| formula | space group | case | method | remark | E_g (PBEsol) [eV] |
|---|---|---|---|---|---|
| lutetium indium silicide (Lu₂InSi₂) | P4/mbm, No. 127 | compare: mixture | DFT (PBEsol) | - | 0.00 |
| manganese tungsten nitride (Mn₃WN₄) | Pmn2₁, No. 31 | compare: mixture | DFT (PBEsol) | - | 0.00 |
| terbium iron silicide (Tb₂FeSi₂) | C2/m, No. 12 | compare: elements | DFT (PBEsol) | 4f levels left out | 0.00 |
| Ba4 Cs2 Cu1 Ge4 Si25 Zn4 | I-4, No. 82 | compare: mixture | DFT (PBEsol) | - | 0.00 |
| TcTe7S4O27F | P1 | compare: mixture | DFT (PBEsol) | - | 1.53 |
| Mo3Ge2Si4 | Fmmm | compare: mixture | DFT (PBEsol) | - | 0.00 |
| titanium niobium vanadium boride (TiNb₁₀VB₂₄) | P-6m2, No. 187 | compare: mixture | DFT (PBEsol) | - | 0.00 |
| O4 S1 Sn1 | Pnma, No. 62 | compare: mixture | DFT (PBEsol) | - | 3.90 |
| intermetallic Li₉Co₈Al₁₉ | P-31m, No. 162 | compare: mixture | DFT (PBEsol) | - | 0.00 |
| thallium scandium oxide (TlScO₃) | Ibca, No. 73 | compare: mixture | DFT (PBEsol) | - | 1.08 |
| intermetallic Pd₁₅CuBeBi₇ | P1, No. 1 | compare: mixture | DFT (PBEsol) | - | 0.00 |